First-principles data

- Ta substituting for Co at the coincidence interface of Si-terminated CoSi2(111) with β-Si3N4(0001), substitutional at the most loosely packed Co site, 0.49 nm² per solute, 4:1 supercell matching, rotation 0°, in-plane strain in Si3N4 of -1.2% and -1.2%: r2SCAN (remark: not checked against measurements; an idealized interface, with no sites tried inside the Si3N4; depends on the coverage, as the cell is narrow) segregation energy from its most stable form, off the lattice sites beside an empty Co site, in bulk CoSi2 (negative if bound) -1.07 eV
- W substituting for Co at the coincidence interface of Si-terminated CoSi2(111) with two sheets of graphene, substituting for Co 2.0 Å from the interface plane, one solute atom per 1.10 nm², matched at 3:7 surface cells, rotated by 10.9°, graphene strained by 0.1% and 0.1%: r²SCAN+rVV10 (remark: not checked against measurements; an idealized interface, with no sites tried inside the graphene) segregation energy from its most stable form, off the lattice sites beside an empty Co site, in bulk CoSi2 (negative if bound) -0.70 eV